Computed values

RuSi thermal ALD (RuCl4/purge/SiH3CH3/purge) on RuSi(110) (CsCl-type, Ru/Si-terminated) (doses: 10 Pa for 2 s then 100 Pa for 10 s, with 5 s purges) was studied in a mean-field microkinetic model on optB88-vdW//rev-vdW-DF2 (worse than guessing on published processes) (remark: this model missed its lab check; growth from the precursor alone may be false; saturation is unsure, as dense layers rebuild the surface; self-limited growth, off the film's composition, with solid C favoured), where its net Si GPC at 100 °C equals 0.11 atoms/nm². thermal (non-plasma) ALD of TiSi2 on the Si/Ti-terminated C54-TiSi2(131) surface (lattice axes a < b < c), Ti(CH3)Cl3 first, then SiH4 (doses: 10 Pa for 2 s then 100 Pa for 10 s, with 5 s purges) was studied in a mean-field microkinetic model on r2SCAN+rVV10//rev-vdW-DF2 (worse than guessing on published processes) (remark: this model missed its lab check; growth from the precursor alone may be false; the model has no sink for the precursor's carbon, so any that stays limits growth; saturation is unsure, as dense layers rebuild the surface; no growth of TiSi2, with solid C favoured; that may be false, as this functional puts deposition too far uphill), where its net Si GPC at 300 °C equals 0.00 atoms/nm², its net Ti GPC at 300 °C equals 0.00 atoms/nm², its net Si GPC at 400 °C equals 0.00 atoms/nm² and its net Ti GPC at 400 °C equals 0.00 atoms/nm². Within a mean-field microkinetic model on RPBE//rev-vdW-DF2 (worse than guessing on published processes), thermal atomic layer deposition of Ti5Si3 from TiI4 followed by SiH3CH3 on the mixed Si/Ti-terminated Ti5Si3(0001) surface (doses: 10 Pa for 2 s then 100 Pa for 10 s, with 5 s purges) (remark: this model missed its lab check; saturation is unsure, as dense layers rebuild the surface; no growth of Ti5Si3, with solid SiC favoured; that may be false, as this functional puts deposition too far uphill) is found to have a net Si GPC at 300 °C of 0.00 atoms/nm², a net Ti GPC at 300 °C of 0.00 atoms/nm², a net Si GPC at 400 °C of 0.00 atoms/nm² and a net Ti GPC at 400 °C of 0.00 atoms/nm². thermal ALD of TiSi on Si-terminated TiSi(210) (axes b < c < a) from Ti(N(CH3)2)3Cp, then SiH3CH3 (doses: 10 Pa for 2 s then 100 Pa for 10 s, with 5 s purges) was studied in a mean-field microkinetic model on rev-vdW-DF2 (worse than guessing on published processes) (remark: this model missed its lab check; the model has no sink for the precursor's carbon, so any that stays limits growth; no growth of TiSi, with solid Si3N4 favoured; that may be false, as this functional puts deposition too far uphill), where its net Si GPC at 300 °C equals 0.00 atoms/nm² and its net Ti GPC at 300 °C equals 0.00 atoms/nm². Within a mean-field microkinetic model on rev-vdW-DF2 (worse than guessing on published processes), thermal ALD of ZrSi2 on Si-terminated ZrSi2(021) (axes c < a < b) from Zr(CH3O)(MeCp)2(CH3), then SiCl4, then H2 (doses: 10 Pa for 2 s then 100 Pa for 10 s then 100 Pa for 10 s, with 5 s purges) (remark: this model missed its lab check; the model has no sink for the precursor's carbon, so any that stays limits growth; some by-products' volatility is assumed; no growth of ZrSi2, with solid ZrO2 favoured; that may be false, as this functional puts deposition too far uphill) is found to have a net Si GPC at 300 °C of -0.0052 atoms/nm², a net Zr GPC at 300 °C of 0.00 atoms/nm², a net Si GPC at 400 °C of 0.00 atoms/nm² and a net Zr GPC at 400 °C of 0.00 atoms/nm².